Computed values

TASK run on Be₂B₂O₅ in P2₁ finished: calculated difference between the minimum direct gap and the fundamental gap with the TASK functional = 0.43 eV